Relaxed structures from a DFT study of these cases, among others:
- the reaction HCl(g) → HCl(surface, split or whole) on 4H-SiC(000-1), with one H on each top C atom, after adsorbing 1.0 HCl per nm²
- the removal of one surface atom as SiCl(g) on 4H-SiC(000-1), with one H on each top C atom, after adsorbing 1.0 HCl per nm²
- the removal of one surface atom as Si(g) on 4H-SiC(000-1), with one H on each top C atom
- the reaction HCl(g) → HCl(surface, split or whole) on 4H-SiC(000-1), with one H on each top C atom, after adsorbing 2.0 HCl per nm²
- the removal of one surface atom as SiCl(g) on 4H-SiC(000-1), with one H on each top C atom, after adsorbing 2.0 HCl per nm²
- the reaction HCl(g) → HCl(surface, split or whole) on 4H-SiC(000-1), with one H on each top C atom, after adsorbing 3.1 HCl per nm²
- the removal of one surface atom as SiCl3(g) on 4H-SiC(000-1), with one H on each top C atom, after adsorbing 3.1 HCl per nm²
- the reaction HCl(g) → HCl(surface, split or whole) on 4H-SiC(000-1), with one H on each top C atom, after adsorbing 4.1 HCl per nm²

They can include metastable forms and reference structures, such as a clean host or a free molecule. Learned potentials proposed many of the starting structures, and made any amorphous part.

The surface at one coverage (C48ClH25Si48), relaxed in r2SCAN+rVV10 with the first 36 atoms held:
122
Lattice="10.6518 0 0 -5.3259 9.2248 0 0 0 30" pbc="T T F"
H 0 0 2
H 5.326 0 2
H 2.663 1.537 2
H 7.989 1.537 2
H 0 3.075 2
H 5.326 3.075 2
H -2.663 4.612 2
H 2.663 4.612 2
H 0 6.15 2
H 5.326 6.15 2
H -2.663 7.687 2
H 2.663 7.687 2
Si 0 0 3.491
Si 5.326 0 3.491
Si 2.663 1.537 3.491
Si 7.989 1.537 3.491
Si 0 3.075 3.491
Si 5.326 3.075 3.491
Si -2.663 4.612 3.491
Si 2.663 4.612 3.491
Si 0 6.15 3.491
Si 5.326 6.15 3.491
Si -2.663 7.687 3.491
Si 2.663 7.687 3.491
C 3.551 0 4.114
C 8.877 0 4.114
C 0.888 1.537 4.114
C 6.214 1.537 4.114
C -1.775 3.075 4.114
C 3.551 3.075 4.114
C 0.888 4.612 4.114
C 6.213 4.612 4.114
C -1.775 6.15 4.114
C 3.551 6.15 4.114
C -4.438 7.687 4.114
C 0.888 7.687 4.114
Si 3.55 0 6.008
Si 0.887 1.537 6.008
Si 6.213 1.536 6.002
Si -1.774 3.075 6.002
Si 3.547 3.075 6.001
Si 0.888 4.613 6.008
Si 6.213 4.614 6.002
Si 3.55 6.15 6.008
Si -1.773 6.153 6.001
Si -4.438 7.687 6.008
Si 0.888 7.687 6.008
Si 3.552 9.222 6.001
C -0.001 0.001 6.643
C 5.327 0.001 6.644
C 2.664 1.538 6.643
C 7.992 1.531 6.626
C -0.001 3.075 6.644
C 5.319 3.075 6.626
C -2.659 4.619 6.626
C 2.664 4.612 6.643
C -0.001 6.149 6.643
C 5.327 6.149 6.644
C -2.663 7.686 6.643
C 2.663 7.688 6.643
Si 5.328 0.004 8.531
Si 10.65 0 8.53
Si 2.663 1.538 8.53
Si 7.998 1.522 8.502
Si -0.005 3.075 8.531
Si 5.308 3.075 8.502
Si -2.654 4.628 8.502
Si 2.663 4.611 8.53
Si 5.328 6.146 8.531
Si -0.001 6.15 8.53
Si -2.663 7.686 8.53
Si 2.663 7.688 8.53
C 7.101 3.075 9.02
C 1.775 0 9.152
C 7.104 0.008 9.165
C 4.443 1.544 9.165
C 9.756 1.538 9.165
C 1.772 3.075 9.155
C -0.896 4.611 9.165
C 4.443 4.606 9.165
C 1.775 6.15 9.153
C 7.104 6.142 9.165
C -0.886 7.69 9.155
C 4.44 7.685 9.155
H 7.101 3.074 10.108
Si 1.775 0 11.042
Si 1.776 3.075 11.046
Si 1.775 6.15 11.043
Si -0.889 7.686 11.045
Si 4.437 7.688 11.046
Si 7.098 0.014 11.06
Si 4.451 1.542 11.06
Si 9.753 1.547 11.06
Si -0.899 4.603 11.06
Si 4.451 4.608 11.06
Si 7.098 6.136 11.061
C -0.002 0.003 11.636
C 2.666 1.537 11.636
C 0.002 3.075 11.644
C 2.666 4.612 11.636
C -0.002 6.147 11.636
C 5.324 6.151 11.644
C -2.665 7.685 11.636
C 2.66 7.69 11.636
C -0.002 9.223 11.644
C 8.021 1.482 11.812
C 5.261 3.075 11.812
C -2.631 4.668 11.812
Si 7.101 3.075 12.225
H 0.003 0 12.737
H 5.326 0.001 12.745
H 2.662 1.534 12.737
H -0.001 3.075 12.745
H 2.662 4.615 12.737
H 0.002 6.149 12.737
H 5.326 6.148 12.745
H -2.664 7.69 12.737
H 2.661 7.685 12.737
H 8.244 1.094 12.819
H 4.814 3.075 12.819
H -2.407 5.055 12.819
Cl 7.101 3.075 14.349

The surface at one coverage (C48Cl2H26Si48), relaxed in r2SCAN+rVV10 with the first 36 atoms held:
124
Lattice="10.6518 0 0 -5.3259 9.2248 0 0 0 30" pbc="T T F"
H 0 0 2
H 5.326 0 2
H 2.663 1.537 2
H 7.989 1.537 2
H 0 3.075 2
H 5.326 3.075 2
H -2.663 4.612 2
H 2.663 4.612 2
H 0 6.15 2
H 5.326 6.15 2
H -2.663 7.687 2
H 2.663 7.687 2
Si 0 0 3.491
Si 5.326 0 3.491
Si 2.663 1.537 3.491
Si 7.989 1.537 3.491
Si 0 3.075 3.491
Si 5.326 3.075 3.491
Si -2.663 4.612 3.491
Si 2.663 4.612 3.491
Si 0 6.15 3.491
Si 5.326 6.15 3.491
Si -2.663 7.687 3.491
Si 2.663 7.687 3.491
C 3.551 0 4.114
C 8.877 0 4.114
C 0.888 1.537 4.114
C 6.214 1.537 4.114
C -1.775 3.075 4.114
C 3.551 3.075 4.114
C 0.888 4.612 4.114
C 6.213 4.612 4.114
C -1.775 6.15 4.114
C 3.551 6.15 4.114
C -4.438 7.687 4.114
C 0.888 7.687 4.114
Si 8.876 0.002 6.006
Si 0.889 1.539 5.999
Si 6.213 1.537 6.012
Si 3.552 3.075 6.006
Si 8.873 3.075 6.004
Si 0.887 4.614 6.006
Si 6.215 4.609 6.004
Si -1.776 6.15 6.012
Si 3.552 6.152 5.999
Si -4.437 7.687 6.006
Si 0.884 7.687 6.004
Si -1.774 9.222 6.004
C 0.004 0.007 6.632
C 5.326 0 6.647
C 2.665 1.531 6.631
C 7.991 1.537 6.648
C -0.007 3.074 6.631
C 5.324 3.076 6.648
C -2.663 4.613 6.647
C 2.667 4.62 6.631
C 0.002 6.149 6.648
C 5.328 6.143 6.631
C -2.664 7.688 6.648
C 2.656 7.686 6.631
Si 0.011 0.02 8.511
Si 2.671 1.522 8.51
Si 7.991 1.534 8.538
Si -0.018 3.074 8.51
Si 5.322 3.076 8.538
Si 2.674 4.632 8.511
Si 7.988 4.611 8.536
Si 0.003 6.147 8.538
Si 5.333 6.134 8.51
Si -2.667 7.688 8.538
Si 2.645 7.686 8.51
Si -0.001 9.224 8.536
C 1.777 3.078 9.025
C 4.44 7.69 9.025
C 1.77 0.006 9.177
C -0.88 1.536 9.177
C 4.43 1.539 9.165
C 7.1 3.073 9.157
C -0.883 4.606 9.164
C 4.433 4.619 9.177
C 1.783 6.148 9.177
C 7.093 6.151 9.164
C -0.889 7.685 9.157
C 1.78 9.219 9.165
H 1.776 3.078 10.112
H 4.44 7.687 10.112
Si 7.102 3.077 11.048
Si -0.887 7.689 11.048
Si 1.762 0.004 11.078
Si -0.878 1.528 11.078
Si 4.428 1.548 11.059
Si -0.874 4.609 11.059
Si 4.425 4.617 11.078
Si 1.785 6.141 11.078
Si 7.091 6.16 11.059
Si 1.789 9.221 11.059
C 5.328 0.004 11.634
C 7.991 1.54 11.642
C 5.327 3.078 11.642
C -2.661 4.617 11.634
C 0.002 6.152 11.642
C -2.662 7.69 11.642
C 0.031 0.053 11.819
C 2.695 1.48 11.805
C -0.066 3.074 11.805
C 2.693 4.666 11.819
C 5.358 6.092 11.805
C 2.597 7.687 11.805
Si 1.773 3.072 12.229
Si 4.436 7.684 12.229
H 5.328 0.004 12.735
H 7.987 1.535 12.743
H 5.324 3.072 12.743
H -2.661 4.616 12.735
H -0.002 6.147 12.743
H -2.665 7.684 12.743
H 0.249 0.431 12.832
H 2.918 1.095 12.814
H -0.511 3.075 12.814
H 2.911 5.044 12.832
H 5.581 5.707 12.814
H 2.151 7.687 12.814
Cl 1.768 3.062 14.342
Cl 4.43 7.675 14.342

The surface at one coverage (C48Cl3H27Si48), relaxed in r2SCAN+rVV10 with the first 36 atoms held:
126
Lattice="10.6518 0 0 -5.3259 9.2248 0 0 0 30" pbc="T T F"
H 0 0 2
H 5.326 0 2
H 2.663 1.537 2
H 7.989 1.537 2
H 0 3.075 2
H 5.326 3.075 2
H -2.663 4.612 2
H 2.663 4.612 2
H 0 6.15 2
H 5.326 6.15 2
H -2.663 7.687 2
H 2.663 7.687 2
Si 0 0 3.491
Si 5.326 0 3.491
Si 2.663 1.537 3.491
Si 7.989 1.537 3.491
Si 0 3.075 3.491
Si 5.326 3.075 3.491
Si -2.663 4.612 3.491
Si 2.663 4.612 3.491
Si 0 6.15 3.491
Si 5.326 6.15 3.491
Si -2.663 7.687 3.491
Si 2.663 7.687 3.491
C 3.551 0 4.114
C 8.877 0 4.114
C 0.888 1.537 4.114
C 6.214 1.537 4.114
C -1.775 3.075 4.114
C 3.551 3.075 4.114
C 0.888 4.612 4.114
C 6.213 4.612 4.114
C -1.775 6.15 4.114
C 3.551 6.15 4.114
C -4.438 7.687 4.114
C 0.888 7.687 4.114
Si 0.886 1.537 5.998
Si 6.212 1.537 5.998
Si -1.776 3.076 6.005
Si 3.55 3.076 6.005
Si 0.889 4.616 6.004
Si 6.215 4.616 6.004
Si -1.776 6.15 6.012
Si 3.55 6.15 6.012
Si -4.437 7.684 6.004
Si 0.889 7.684 6.004
Si -1.776 9.223 6.006
Si 3.55 9.223 6.006
C 2.655 1.538 6.63
C 7.981 1.537 6.631
C 0.005 3.081 6.63
C 5.331 3.081 6.63
C 2.662 4.61 6.648
C 7.988 4.61 6.648
C -0.001 6.15 6.648
C 5.325 6.15 6.648
C -2.664 7.689 6.648
C 2.662 7.689 6.648
C -5.321 9.219 6.63
C 0.005 9.219 6.63
Si 2.644 1.538 8.509
Si 7.969 1.537 8.509
Si 0.011 3.09 8.509
Si 5.336 3.089 8.509
Si 2.663 4.609 8.538
Si 7.989 4.608 8.537
Si 5.324 6.15 8.538
Si -0.001 6.15 8.538
Si -2.663 7.691 8.538
Si 2.663 7.691 8.538
Si -5.315 9.209 8.509
Si 0.01 9.211 8.51
C -0.888 1.537 9.022
C 4.438 1.538 9.023
C 1.775 0.01 9.179
C 7.101 0.009 9.18
C 1.775 3.065 9.18
C 7.101 3.065 9.18
C -0.888 4.603 9.166
C 4.438 4.603 9.166
C -3.55 6.149 9.157
C 1.775 6.15 9.159
C -0.888 7.697 9.167
C 4.438 7.697 9.166
H -0.886 1.537 10.108
H 4.438 1.538 10.109
Si -3.547 6.15 11.042
Si 1.781 6.15 11.044
Si 1.772 0.011 11.074
Si 7.095 0.013 11.075
Si 1.772 3.062 11.075
Si 7.094 3.062 11.075
Si -0.881 4.6 11.055
Si 4.444 4.6 11.055
Si -0.881 7.701 11.056
Si 4.447 7.697 11.056
C 0.892 4.612 11.634
C 6.217 4.613 11.634
C -1.769 6.15 11.623
C 3.557 6.149 11.621
C -4.432 7.687 11.63
C 0.892 7.688 11.635
C 0.949 1.537 11.816
C 6.275 1.537 11.816
C 3.517 3.132 11.797
C 8.842 3.132 11.797
C -1.809 9.168 11.798
C 3.517 9.166 11.799
Si 4.433 1.537 12.226
Si 9.759 1.537 12.203
H 0.888 4.616 12.735
H 6.209 4.621 12.736
H -1.771 6.15 12.724
H 3.563 6.156 12.722
H 0.889 7.685 12.736
H 6.211 7.675 12.731
H 1.384 1.537 12.83
H 6.711 1.537 12.829
H -2.032 3.519 12.805
H 3.295 3.521 12.806
H -2.035 8.78 12.806
H 3.292 8.772 12.804
Cl 4.419 1.537 14.337
Cl 9.74 1.566 14.345
H 4.63 8.641 14.942
Cl 4.701 7.365 15.182

The surface at one coverage (C48Cl3H27Si48), relaxed in r2SCAN+rVV10 with the first 36 atoms held:
126
Lattice="10.6518 0 0 -5.3259 9.2248 0 0 0 30" pbc="T T F"
H 0 0 2
H 5.326 0 2
H 2.663 1.537 2
H 7.989 1.537 2
H 0 3.075 2
H 5.326 3.075 2
H -2.663 4.612 2
H 2.663 4.612 2
H 0 6.15 2
H 5.326 6.15 2
H -2.663 7.687 2
H 2.663 7.687 2
Si 0 0 3.491
Si 5.326 0 3.491
Si 2.663 1.537 3.491
Si 7.989 1.537 3.491
Si 0 3.075 3.491
Si 5.326 3.075 3.491
Si -2.663 4.612 3.491
Si 2.663 4.612 3.491
Si 0 6.15 3.491
Si 5.326 6.15 3.491
Si -2.663 7.687 3.491
Si 2.663 7.687 3.491
C 3.551 0 4.114
C 8.877 0 4.114
C 0.888 1.537 4.114
C 6.214 1.537 4.114
C -1.775 3.075 4.114
C 3.551 3.075 4.114
C 0.888 4.612 4.114
C 6.213 4.612 4.114
C -1.775 6.15 4.114
C 3.551 6.15 4.114
C -4.438 7.687 4.114
C 0.888 7.687 4.114
Si 3.551 -0.001 6.007
Si 8.877 0 5.999
Si 0.886 1.54 6.006
Si 6.212 1.535 6.006
Si -1.775 3.075 6.007
Si 3.551 3.075 5.999
Si 0.887 4.613 6.007
Si 6.215 4.613 6.006
Si -1.775 6.15 6.004
Si 3.551 6.15 6.004
Si -4.437 7.687 6.006
Si 0.887 7.686 6.007
C 10.65 -0.001 6.634
C 2.662 1.54 6.635
C 7.988 1.535 6.635
C -0.001 3.081 6.648
C 5.324 3.075 6.634
C -2.659 4.614 6.643
C 2.666 4.609 6.634
C -0.005 6.15 6.645
C 5.325 6.15 6.641
C -2.659 7.686 6.643
C 2.666 7.691 6.635
C -0.001 9.219 6.648
Si 10.65 0.001 8.515
Si 2.663 1.54 8.515
Si 7.989 1.535 8.515
Si 0.002 3.083 8.537
Si 5.324 3.074 8.515
Si -2.663 4.616 8.529
Si 2.671 4.6 8.516
Si -0.009 6.15 8.531
Si 5.32 6.15 8.526
Si -2.663 7.683 8.529
Si 2.671 7.699 8.516
Si 0.002 9.217 8.537
C 1.774 0.002 9.13
C -0.889 1.539 9.139
C 4.437 1.535 9.139
C 7.1 3.072 9.13
C 1.781 6.15 9.07
C 7.094 6.15 9.15
C 1.779 3.078 9.163
C -0.886 4.626 9.195
C 4.436 4.61 9.161
C -0.886 7.674 9.196
C 4.436 7.69 9.161
C 1.779 9.222 9.163
H 1.802 6.149 10.162
Si 1.768 0.007 11.011
Si -0.891 1.541 11.023
Si 4.435 1.534 11.023
Si 7.094 3.068 11.012
Si 7.081 6.15 11.038
Si 7.101 0.028 11.057
Si 1.775 3.047 11.058
Si -0.933 4.593 11.1
Si 4.46 4.594 11.055
Si -0.933 7.707 11.1
Si 4.461 7.706 11.054
C 0.018 0.025 11.618
C 5.322 0.005 11.635
C 2.667 1.508 11.62
C 7.993 1.566 11.62
C -0.004 3.07 11.634
C 5.344 3.05 11.618
C 7.94 4.598 11.624
C 5.313 6.15 11.642
C -2.712 7.702 11.624
C 2.789 4.394 11.846
H 0.832 6.15 11.792
C 2.789 7.904 11.843
H 2.266 6.968 11.943
H 2.267 5.329 11.954
C -0.241 6.15 11.963
H 0.03 0.027 12.718
H 5.323 0.063 12.729
H 2.664 1.497 12.72
H 7.991 1.578 12.72
H -0.004 3.012 12.729
H 5.356 3.048 12.718
H 7.892 4.568 12.72
H 5.323 6.15 12.742
H -2.76 7.731 12.719
H 2.989 4.053 12.869
H 2.985 8.239 12.869
Si -0.287 6.15 13.806
Cl 0.672 4.544 14.666
Cl -2.144 6.152 14.697
Cl 0.675 7.755 14.665

The surface at one coverage (C48Cl4H28Si48), relaxed in r2SCAN+rVV10 with the first 36 atoms held:
128
Lattice="10.6518 0 0 -5.3259 9.2248 0 0 0 30" pbc="T T F"
H 0 0 2
H 5.326 0 2
H 2.663 1.537 2
H 7.989 1.537 2
H 0 3.075 2
H 5.326 3.075 2
H -2.663 4.612 2
H 2.663 4.612 2
H 0 6.15 2
H 5.326 6.15 2
H -2.663 7.687 2
H 2.663 7.687 2
Si 0 0 3.491
Si 5.326 0 3.491
Si 2.663 1.537 3.491
Si 7.989 1.537 3.491
Si 0 3.075 3.491
Si 5.326 3.075 3.491
Si -2.663 4.612 3.491
Si 2.663 4.612 3.491
Si 0 6.15 3.491
Si 5.326 6.15 3.491
Si -2.663 7.687 3.491
Si 2.663 7.687 3.491
C 3.551 0 4.114
C 8.877 0 4.114
C 0.888 1.537 4.114
C 6.214 1.537 4.114
C -1.775 3.075 4.114
C 3.551 3.075 4.114
C 0.888 4.612 4.114
C 6.213 4.612 4.114
C -1.775 6.15 4.114
C 3.551 6.15 4.114
C -4.438 7.687 4.114
C 0.888 7.687 4.114
Si 3.553 0.003 6.008
Si 8.877 0.002 6.002
Si 0.889 1.538 6.009
Si 6.21 1.537 6.008
Si -1.775 3.073 6.002
Si 3.553 3.072 6.008
Si 0.889 4.614 6.002
Si 6.213 4.611 6.009
Si 3.549 6.15 6.002
Si -1.777 6.15 6.002
Si -4.437 7.686 6.002
Si 0.887 7.688 6.01
C 7.981 1.537 6.636
C 0.003 3.083 6.636
C -2.657 4.606 6.636
C 2.667 4.605 6.635
C -0.008 6.148 6.636
C 5.318 6.152 6.636
C -2.659 7.694 6.635
C 2.669 7.694 6.636
C 5.328 9.217 6.635
C 2.661 1.538 6.652
C 5.327 3.077 6.652
C 0.001 9.223 6.653
Si 2.659 1.538 8.546
Si 7.971 1.537 8.518
Si 0.008 3.093 8.519
Si 5.328 3.079 8.545
Si -2.651 4.595 8.518
Si 2.672 4.597 8.518
Si -0.02 6.148 8.518
Si 5.305 6.152 8.518
Si -2.653 7.704 8.517
Si 2.674 7.704 8.519
Si 0.002 9.221 8.546
Si 5.334 9.207 8.517
C -0.887 1.537 9.028
C -3.551 6.149 9.027
C 1.775 6.15 9.028
C 4.439 1.539 9.16
C 1.768 3.08 9.18
C 7.11 3.079 9.181
C -0.888 4.613 9.195
C 4.438 4.622 9.18
C -0.888 7.677 9.18
C 4.439 7.688 9.195
C -3.56 9.219 9.178
C 1.784 9.22 9.182
H 9.764 1.536 10.114
H 1.775 6.149 10.114
H -3.55 6.152 10.113
Si 4.438 1.537 11.045
Si 1.767 3.087 11.075
Si 7.116 3.074 11.075
Si -0.886 4.612 11.097
Si 4.43 4.626 11.074
Si -0.892 7.678 11.074
Si 4.437 7.688 11.096
Si -3.557 9.215 11.072
Si 1.788 9.222 11.078
C 3.549 0.001 11.623
C 6.214 1.537 11.633
C 3.551 3.076 11.632
C 0.958 1.537 11.79
C -1.806 3.13 11.81
C 0.855 4.559 11.809
C 6.179 4.552 11.791
C -1.712 6.15 11.812
C 3.614 6.152 11.808
C -4.469 7.742 11.81
C 0.852 7.747 11.794
C 3.521 9.17 11.811
Si -0.88 1.537 12.228
Si 7.098 6.144 12.208
Si 1.772 6.156 12.23
H 3.558 0.007 12.723
H 6.21 1.534 12.735
H 3.55 3.073 12.734
H 1.404 1.535 12.8
H 8.628 3.502 12.825
H 0.642 4.181 12.824
H 5.956 4.168 12.801
H 4.046 6.149 12.823
H -1.275 6.153 12.826
H -4.683 8.119 12.826
H 0.622 8.129 12.805
H 3.301 8.796 12.826
Cl -0.866 1.538 14.333
Cl 7.077 6.113 14.341
Cl 1.775 6.156 14.332
H -2.06 7.725 15
Cl -1.18 8.641 15.254

The surface at one coverage (C48Cl4H28Si48), relaxed in r2SCAN+rVV10 with the first 36 atoms held:
128
Lattice="10.6518 0 0 -5.3259 9.2248 0 0 0 30" pbc="T T F"
H 0 0 2
H 5.326 0 2
H 2.663 1.537 2
H 7.989 1.537 2
H 0 3.075 2
H 5.326 3.075 2
H -2.663 4.612 2
H 2.663 4.612 2
H 0 6.15 2
H 5.326 6.15 2
H -2.663 7.687 2
H 2.663 7.687 2
Si 0 0 3.491
Si 5.326 0 3.491
Si 2.663 1.537 3.491
Si 7.989 1.537 3.491
Si 0 3.075 3.491
Si 5.326 3.075 3.491
Si -2.663 4.612 3.491
Si 2.663 4.612 3.491
Si 0 6.15 3.491
Si 5.326 6.15 3.491
Si -2.663 7.687 3.491
Si 2.663 7.687 3.491
C 3.551 0 4.114
C 8.877 0 4.114
C 0.888 1.537 4.114
C 6.214 1.537 4.114
C -1.775 3.075 4.114
C 3.551 3.075 4.114
C 0.888 4.612 4.114
C 6.213 4.612 4.114
C -1.775 6.15 4.114
C 3.551 6.15 4.114
C -4.438 7.687 4.114
C 0.888 7.687 4.114
Si 8.877 0 6.002
Si 0.883 1.54 6.002
Si 6.213 1.535 6.005
Si -1.775 3.076 6.009
Si 3.55 3.076 5.997
Si 0.887 4.614 6.01
Si 6.217 4.616 6.003
Si -1.775 6.15 6.007
Si 3.551 6.15 6.007
Si -4.437 7.686 6.01
Si 0.889 7.683 6.004
Si -1.776 9.223 6.005
C 0 -0.001 6.637
C 2.656 1.54 6.622
C 7.986 1.535 6.638
C 5.328 3.081 6.623
C -2.66 4.613 6.648
C 2.666 4.608 6.64
C 5.325 6.148 6.645
C -0.005 6.151 6.649
C -2.657 7.686 6.65
C 2.665 7.692 6.637
C 0.001 9.213 6.639
C 0 3.08 6.651
Si -0.001 0.001 8.519
Si 2.646 1.54 8.495
Si 7.983 1.536 8.521
Si 0.002 3.082 8.542
Si 5.333 3.088 8.497
Si -2.664 4.616 8.536
Si 2.674 4.596 8.524
Si 5.321 6.148 8.532
Si -0.009 6.151 8.537
Si -2.659 7.686 8.54
Si 2.671 7.7 8.52
Si 0.009 9.201 8.523
C 4.437 1.535 9.019
C 1.78 0.009 9.141
C 9.759 1.538 9.135
C 7.092 3.072 9.146
C 1.782 6.149 9.071
C 1.784 3.07 9.171
C -0.886 4.626 9.195
C 4.44 4.602 9.174
C 7.095 6.152 9.153
C -0.881 7.679 9.216
C 4.437 7.689 9.158
C 1.771 9.223 9.172
H 4.426 1.551 10.106
H 1.797 6.159 10.162
Si 1.783 0.013 11.026
Si 9.761 1.539 11.017
Si 7.082 3.061 11.033
Si 7.08 6.15 11.041
Si 7.089 0.042 11.067
Si 1.786 3.041 11.068
Si -0.932 4.591 11.099
Si 4.458 4.58 11.072
Si -0.933 7.713 11.129
Si 4.46 7.706 11.051
C 0.022 0.024 11.61
C 7.996 1.567 11.622
C -0.002 3.064 11.617
C 7.94 4.597 11.626
C 5.31 6.148 11.639
C -2.714 7.701 11.627
C 2.6 1.508 11.79
C 5.377 3.108 11.794
C 2.775 4.413 11.832
H 2.256 5.355 11.841
H 0.829 6.145 11.808
C 2.789 7.914 11.837
C 0.03 9.177 11.805
C -0.244 6.139 11.978
H 2.265 6.982 11.964
Si 4.432 1.537 12.219
H 0.026 0.026 12.71
H 7.996 1.576 12.723
H -0.008 2.998 12.71
H 7.9 4.577 12.723
H 5.319 6.155 12.74
H -2.768 7.735 12.722
H 2.147 1.502 12.796
H 5.61 3.495 12.799
H 0.286 8.842 12.819
H 2.929 4.143 12.884
H 2.994 8.262 12.857
Si -0.287 6.083 13.833
Cl 4.408 1.562 14.332
Cl 0.445 4.351 14.672
Cl -2.134 6.305 14.707
Cl 0.898 7.504 14.726

The surface at one coverage (C48Cl4H28Si48), relaxed in r2SCAN+rVV10 with the first 36 atoms held:
128
Lattice="10.6518 0 0 -5.3259 9.2248 0 0 0 30" pbc="T T F"
H 0 0 2
H 5.326 0 2
H 2.663 1.537 2
H 7.989 1.537 2
H 0 3.075 2
H 5.326 3.075 2
H -2.663 4.612 2
H 2.663 4.612 2
H 0 6.15 2
H 5.326 6.15 2
H -2.663 7.687 2
H 2.663 7.687 2
Si 0 0 3.491
Si 5.326 0 3.491
Si 2.663 1.537 3.491
Si 7.989 1.537 3.491
Si 0 3.075 3.491
Si 5.326 3.075 3.491
Si -2.663 4.612 3.491
Si 2.663 4.612 3.491
Si 0 6.15 3.491
Si 5.326 6.15 3.491
Si -2.663 7.687 3.491
Si 2.663 7.687 3.491
C 3.551 0 4.114
C 8.877 0 4.114
C 0.888 1.537 4.114
C 6.214 1.537 4.114
C -1.775 3.075 4.114
C 3.551 3.075 4.114
C 0.888 4.612 4.114
C 6.213 4.612 4.114
C -1.775 6.15 4.114
C 3.551 6.15 4.114
C -4.438 7.687 4.114
C 0.888 7.687 4.114
Si 3.55 0.001 6.01
Si 8.879 0.003 6.002
Si 0.888 1.538 6.007
Si 6.213 1.538 6.006
Si -1.773 3.075 6.01
Si 3.551 3.071 6.005
Si 0.888 4.61 6.005
Si 6.214 4.613 6.002
Si 3.55 6.147 6.005
Si -1.78 6.152 6.002
Si -4.438 7.687 6.009
Si 0.887 7.688 5.997
C 0.003 0 6.645
C 2.657 1.539 6.65
C 7.987 1.537 6.642
C 0.006 3.075 6.65
C 5.327 3.08 6.639
C -2.663 4.612 6.638
C 2.664 4.601 6.641
C 5.324 6.147 6.64
C -0.007 6.152 6.622
C 2.665 7.693 6.623
C 0.003 9.22 6.638
C -2.663 7.692 6.651
Si -0.001 0.003 8.531
Si 2.653 1.539 8.54
Si 7.982 1.537 8.527
Si 0.004 3.075 8.539
Si 5.332 3.088 8.523
Si -2.663 4.615 8.522
Si 2.672 4.589 8.526
Si 5.321 6.148 8.524
Si -0.016 6.151 8.495
Si -2.66 7.693 8.541
Si 2.671 7.7 8.496
Si 0.011 9.208 8.522
C 1.775 6.147 9.021
C 4.445 1.535 9.07
C 9.756 1.539 9.142
C -0.882 4.621 9.143
C 7.098 6.152 9.142
C 4.431 7.684 9.143
C 1.777 0.011 9.193
C 1.782 3.069 9.222
C 7.099 3.078 9.158
C 4.432 4.612 9.179
C -0.878 7.681 9.169
C 1.777 9.215 9.168
H 1.762 6.164 10.109
H 4.46 1.544 10.161
Si 9.738 1.535 11.024
Si -0.878 4.621 11.029
Si -3.549 6.154 11.028
Si 4.42 7.675 11.028
Si 1.727 3.096 11.139
Si 7.123 3.095 11.051
Si 4.429 4.656 11.076
Si -0.87 7.648 11.064
Si -3.597 9.201 11.096
Si 1.795 9.192 11.065
C 7.971 1.534 11.632
C -0.058 3.078 11.623
C -2.64 4.635 11.614
C 5.335 6.185 11.627
C -2.653 7.681 11.627
C 5.272 9.216 11.616
H 4.918 0.737 11.824
H 3.485 1.525 11.799
C 5.45 3.299 11.831
C 2.7 4.554 11.842
C -0.057 6.115 11.794
C 2.717 7.721 11.782
C 0.114 9.021 11.822
H 4.923 2.365 11.926
C 2.414 1.519 11.968
Si 1.775 6.156 12.231
H 7.986 1.538 12.733
H -0.126 3.096 12.716
H -2.634 4.633 12.715
H 5.331 6.202 12.728
H -2.644 7.628 12.722
H 5.225 9.2 12.712
H -0.512 6.11 12.798
H 2.953 8.112 12.785
H 5.641 3.621 12.862
H 2.956 4.213 12.858
H 0.267 8.761 12.877
Si 2.361 1.441 13.825
Cl 1.764 6.275 14.339
Cl 4.248 1.647 14.605
Cl -3.669 8.917 14.666
Cl 1.248 2.873 14.775
